Within PET-OMat-S (machine-learned potential), NbWAl6 [P4/mmm] is found to have a V/N of 15.6 Å³ per atom.